DFT results

1. Fe4 Sc1 Sn1 [F-43m, No. 216]: r2SCAN volume scaling exponent of the magnetic moment 1.10, B 78.0 GPa